{"formula": "NaMg15Zn15GaTe32", "sg": "P1, triclinic", "xc": "HSEsol", "D_calc [g/cm^3]": 4.68}
{"formula": "W6Al2C5", "sg": "P63/mmc, hexagonal", "xc": "DFT-r2SCAN", "D_calc [g/cm^3]": 13.23, "ΔE vs. competing phases [meV atom⁻¹]": 58, "cohesion energy [eV atom⁻¹]": 7.28, "DOS at E_F [per eV per atom]": 0.19}
{"formula": "BaAcSiO3N", "sg": "Pnma, orthorhombic", "xc": "DFT-r2SCAN", "D_calc [g/cm^3]": 7.11, "ΔE vs. competing phases [meV atom⁻¹]": 25, "cohesion energy [eV atom⁻¹]": 6.23}
{"formula": "ZrGeO3", "sg": "R-3", "xc": "DFT-r2SCAN", "D_calc [g/cm^3]": 4.27, "cohesion energy [eV atom⁻¹]": 6.17}
{"formula": "BeAl2SiP4", "sg": "I-42m, tetragonal", "xc": "DFT-r2SCAN", "D_calc [g/cm^3]": 2.40, "ΔE vs. competing phases [meV atom⁻¹]": 30, "cohesion energy [eV atom⁻¹]": 4.23}
{"formula": "TlSnNb2S4", "sg": "P-6m2, hexagonal", "xc": "r2SCAN+rVV10", "D_calc [g/cm^3]": 6.43, "ΔE vs. competing phases [meV atom⁻¹]": 7, "cohesion energy [eV atom⁻¹]": 5.00, "DOS at E_F [per eV per atom]": 0.23}
{"formula": "perovskite NdVO3", "xc": "DFT-r2SCAN", "D_calc [g/cm^3]": 6.85, "ΔE vs. competing phases [meV atom⁻¹]": -92, "lab value": "density = 6.868 g/cm³ (perovskite, from unit-cell volume)"}
{"formula": "Sr2MgN2", "sg": "I4/mmm, tetragonal", "xc": "r2SCAN+rVV10", "D_calc [g/cm^3]": 3.79, "ΔE vs. competing phases [meV atom⁻¹]": 145, "cohesion energy [eV atom⁻¹]": 3.74}
{"formula": "ScZrAs2", "sg": "R-3m, rhombohedral", "xc": "DFT-r2SCAN", "D_calc [g/cm^3]": 5.84, "ΔE vs. competing phases [meV atom⁻¹]": 14, "cohesion energy [eV atom⁻¹]": 5.32, "DOS at E_F [per eV per atom]": 0.43}
{"formula": "Ga2P2HCl", "sg": "P21/m, monoclinic", "xc": "r2SCAN+rVV10", "D_calc [g/cm^3]": 3.29, "ΔE vs. competing phases [meV atom⁻¹]": 43, "cohesion energy [eV atom⁻¹]": 3.39}
{"formula": "ZnMoN2", "sg": "P63mc", "xc": "DFT-r2SCAN", "D_calc [g/cm^3]": 7.49, "ΔE vs. competing phases [meV atom⁻¹]": 8, "cohesion energy [eV atom⁻¹]": 4.60}
{"formula": "Ba2Fe2O5", "sg": "P63/mmc", "xc": "r2SCAN+U", "D_calc [g/cm^3]": 5.45, "ΔE vs. competing phases [meV atom⁻¹]": 40}
{"formula": "BaPbI", "sg": "R-3m, rhombohedral", "xc": "vdW-DF3-opt2", "D_calc [g/cm^3]": 5.84, "ΔE vs. competing phases [meV atom⁻¹]": 122}
{"formula": "Al2MoO6", "sg": "P42/mnm, tetragonal", "xc": "DFT-PBEsol", "D_calc [g/cm^3]": 4.72, "ΔE vs. competing phases [meV atom⁻¹]": 55}
{"formula": "RbV3O8", "sg": "P21/m, monoclinic", "xc": "DFT-r2SCAN", "D_calc [g/cm^3]": 3.66, "ΔE vs. competing phases [meV atom⁻¹]": -8, "cohesion energy [eV atom⁻¹]": 5.65}
{"formula": "KNb13O33", "sg": "P1", "xc": "DFT-r2SCAN", "D_calc [g/cm^3]": 4.41, "ΔE vs. competing phases [meV atom⁻¹]": 2, "cohesion energy [eV atom⁻¹]": 6.67}